Computed values

wurtzite ZnO [P63mc], Ag on Zn's site next to Ga on Zn's site, charge +1, spin 1/2, about C1 symmetry, nucleus: Zn with 4 O at 1.96 to 1.99 Å, 3.07 Å from the atom with the most spin; HSE06 hybrid DFT; eQV_zz/h (⁶⁷Zn): -6.85 MHz; asymmetry parameter η: 0.82; Voronoi spin population of the atom: 0.004 electrons; s-orbital spin population in the atom's PAW sphere: -0.001 electrons; spin-up minus spin-down p occupation in the atom's PAW sphere: -0.001 electrons; d contribution to the site's PAW-sphere spin magnetisation: 0.005 electrons